1. monoclinic IGZO (No. 10), Si_Ga-F_i associate, with its cations ordered, net spin 2 μB at charge +2 and 1 μB at charge +1: HISS (remark: the same atoms are lower as another defect; the pair isn't bound at some charges; this method missed its lab check) E(2+/+) - E_VBM 0.64 eV, E_CBM - E(2+/+) 3.41 eV
2. α-Al2O3 (R-3c), Ca on Al's site next to Ge on Al's site, in its lowest form at each charge: DD-r²SCAN (remark: not checked against measurements) E(2+/+) - E_VBM 1.30 eV, pressure derivative of the (+2/+1) level position above the valence-band maximum -10 meV/GPa, pressure dependence of the (+2/+1) level depth below EC, d(EC − ET)/dP 61 meV/GPa
3. 4H-silicon carbide, scandium substitutional on silicon next to a vanadium substitutional on silicon, in its lowest form at each charge: DD-r²SCAN (remark: its two charges lie on unlike sites or axes; not checked against measurements) E(+/0) - E_VBM 0.23 eV, pressure derivative of the (+1/0) level position above the valence-band maximum 3 meV/GPa, pressure dependence of the (+1/0) level depth below EC, d(EC − ET)/dP 0 meV/GPa
4. HfSiO4 (I41/amd), N on O's site next to Y on Hf's site, in its lowest form at each charge: DD-r²SCAN (remark: the pair may not be bound; not checked against measurements) E(-/2-) - E_VBM 4.03 eV, pressure derivative of the (-1/-2) level position above the valence-band maximum 8 meV/GPa, pressure dependence of the (-1/-2) level depth below EC, d(EC − ET)/dP 16 meV/GPa
5. aluminum nitride, Zr_Al-N_i associate, in its lowest form at each charge: HSE (remark: not checked against measurements) E(0/2-) - E_VBM 4.36 eV, pressure derivative of the (0/-2) level position above the valence-band maximum 1 meV/GPa, pressure dependence of the (0/-2) level depth below EC, d(EC − ET)/dP 43 meV/GPa
6. inverse spinel zinc orthostannate (No. 91), Al_Sn defect: HSE (remark: the host's gap may be too narrow; not checked against measurements) E(+/-) - E_VBM 1.02 eV, E_CBM - E(+/-) 2.29 eV
7. ferroelectric LN, Ir_Nb defect: HSE (remark: spin-orbit coupling matters here, and is left out; less sure for a partly filled d or f shell; a charge may not be stable; the host's gap is unsure) E(4+/3+) - E_VBM 0.61 eV, E_CBM - E(4+/3+) 4.52 eV, E(3+/2+) - E_VBM 0.84 eV, E_CBM - E(3+/2+) 4.29 eV
8. monoclinic YAl3N4 (No. 8), Pt_Y defect, an ordered alloy: HSE (remark: spin-orbit coupling matters here, and is left out; less sure for a partly filled d or f shell; the host's gap may be too narrow) E(2+/+) - E_VBM 0.51 eV, E_CBM - E(2+/+) 3.22 eV, E(+/0) - E_VBM 1.42 eV, E_CBM - E(+/0) 2.31 eV, E(0/-) - E_VBM 2.03 eV, E_CBM - E(0/-) 1.70 eV
9. an extra Ge atom in amorphous Si4O5N2, mean over cells' lowest sites: HSE06 on r²SCAN geometries (remark: not checked against measurements; a learned potential made the glass) E(2+/0) - E_VBM 2.23 eV
10. gallium(III) nitride, As_N-N_i associate, net spin 1 μB at charge +2 and 0 μB at charge +1: HISS (remark: it has rearranged away from the named sites; one charge is never the lowest (negative U); the pair isn't bound at some charges; this method missed its lab check) E(2+/+) - E_VBM 1.44 eV, E_CBM - E(2+/+) 2.62 eV
11. bixbyite In2O3 (Ia-3), N on O's site next to interstitial H, net spin 1 μB at charge +1 and 0 μB at charge 0, in a metastable form at charge +1: r²SCAN (remark: one charge is never the lowest (negative U); this method missed its lab check) E(+/0) - E_VBM 0.28 eV, E_CBM - E(+/0) 1.39 eV
12. monoclinic zirconium dioxide, Pd_Zr defect, net spin 1 μB at charge -1 and 0 μB at charge -2, in a metastable form at charge -2: DD-r²SCAN (remark: a lower electronic state was found) E(-/2-) - E_VBM 3.61 eV, E_CBM - E(-/2-) 2.40 eV
13. ordered Hf0.5Zr0.5O2 (No. 7), N_O-Y_Zr associate, an ordered alloy, in its lowest form at each charge: r²SCAN (remark: not checked against measurements) E(2+/+) - E_VBM 0.91 eV, pressure derivative of the (+2/+1) level position above the valence-band maximum -3 meV/GPa, pressure dependence of the (+2/+1) level depth below EC, d(EC − ET)/dP 16 meV/GPa
14. silicon, Sb_Si-N_i associate, in its lowest form at each charge: HSE E(2+/+) - E_VBM 0.17 eV, pressure derivative of the (+2/+1) level position above the valence-band maximum -10 meV/GPa, pressure dependence of the (+2/+1) level depth below EC, d(EC − ET)/dP -8 meV/GPa
15. Fe on Mo's site beside a vacancy of Se in free-standing monolayer 2H-MoSe2: HSE (remark: such values missed their lab check) E(+/0) - E_VBM 0.25 eV, E_CBM - E(+/0) 1.73 eV, ε(+1/0) vs. vacuum -5.48 eV, E(0/-) - E_VBM 1.31 eV, E_CBM - E(0/-) 0.66 eV, ε(0/-1) vs. vacuum -4.41 eV
16. O interstitial in amorphous In-Ga-Zn-O (In:Ga:Zn = 1:1:4), at a site where it rests at charge 0 as a peroxide ion, with O bonded to Zn at 2.00 Å, In at 2.20 Å, and O bonded to Zn at 1.97 Å, Zn at 1.99 Å: r²SCAN (remark: a learned potential made the glass; not checked against measurements, and a related check on crystals missed; one site in one model; includes a lasting rearrangement of the glass) E(0/2-) - E_VBM 0.46 eV
17. interstitial oxygen in amorphous indium zinc oxide (In:Zn = 5:1), at a site where it rests at charge 0 as a peroxide ion, with O bonded to In at 2.19 Å, In at 2.20 Å, In at 2.64 Å, and O bonded to In at 2.13 Å, In at 2.29 Å: HSE (remark: a learned potential made the glass; not checked against measurements, and a related check on crystals missed; one site in one model; includes a lasting rearrangement of the glass) E(0/2-) - E_VBM 1.38 eV
18. zinc-blende ZnS (F-43m), S on Zn's site, in its lowest form at each charge: r²SCAN (remark: not checked against measurements) E(0/-) - E_VBM 1.50 eV, pressure derivative of the (0/-1) level position above the valence-band maximum 10 meV/GPa, pressure dependence of the (0/-1) level depth below EC, d(EC − ET)/dP 49 meV/GPa
19. tetragonal ordered Mg0.5Zn0.5Se (No. 115), Gd_Mg defect, an ordered alloy: HSE06 + a hydrogenic model with r²SCAN's band mass (remark: the host's gap may be too narrow; this method missed its lab check; 4f levels left out) E(+/0) - E_VBM 2.90 eV, E_CBM - E(+/0) 0.04 eV
20. Ti adsorbed on free-standing single-layer 2H-MoS2 with 2% biaxial compressive strain: r²SCAN+rVV10 (remark: the same atoms are lower as another defect; such values missed their lab check) E(+/0) - E_VBM 1.18 eV, E_CBM - E(+/0) 0.84 eV, ε(+1/0) vs. vacuum -4.92 eV, E(0/-) - E_VBM 2.08 eV, E_CBM - E(0/-) -0.05 eV, ε(0/-1) vs. vacuum -4.02 eV
21. cubic lanthana, W_i defect: HSE (remark: a lower state may be missing; spin-orbit coupling matters here, and is left out; less sure for a partly filled d or f shell; r2SCAN misplaces the host's 4f levels; a charge may not be stable; the host's gap may be too narrow; this method missed its lab check) E(2+/+) - E_VBM 3.51 eV, E_CBM - E(2+/+) 1.43 eV
22. alpha-arsenic selenide, W_As defect, on the 4e site with 3 Se neighbours at a mean 2.43 Å: r²SCAN+rVV10 with HSE06 band edges (remark: a lower state may be missing; spin-orbit coupling matters here, and is left out; less sure for a partly filled d or f shell; a charge may not be stable) E(3+/2+) - E_VBM 0.08 eV, E_CBM - E(3+/2+) 1.91 eV, E(-/3-) - E_VBM 1.96 eV, E_CBM - E(-/3-) 0.04 eV
23. α-quartz silicon dioxide (No. 154), F_O-Va_O associate, net spin 1 μB at charge +2 and 0 μB at charge +1, in a metastable form at charge +1: r²SCAN (remark: one charge is never the lowest (negative U); the pair isn't bound at some charges; this method missed its lab check) E(2+/+) - E_VBM 1.65 eV, E_CBM - E(2+/+) 4.96 eV
24. rutile SnO2 (P42/mnm), Rh on Sn's site, net spin 2 μB at charge +1 and 1 μB at charge 0: DD-r²SCAN E(+/0) - E_VBM 1.35 eV, E_CBM - E(+/0) 2.64 eV